Calculated properties

tetragonal Pt2IrCr in P4mm | r2SCAN meta-GGA | Cr-projected spin moment magnitude from a calculation with spin-orbit coupling: 2.55 Bohr magnetons
tetragonal Sn4RuCo in I422 | r2SCAN meta-GGA | Co-projected spin moment magnitude from a calculation with spin-orbit coupling: 1.36 Bohr magnetons | Ru-projected spin moment magnitude from a calculation with spin-orbit coupling: 0.17 Bohr magnetons
orthorhombic Au6TiMg5 in Immm | r2SCAN meta-GGA | Ti-projected spin moment magnitude from a calculation with spin-orbit coupling: 0.33 Bohr magnetons | net spin magnetisation including spin-orbit coupling: 0.48 μB per formula unit
Np2AuSb4 in P-4m2 | r²SCAN+rVV10 | Np-projected spin moment magnitude from a calculation with spin-orbit coupling: 3.57 Bohr magnetons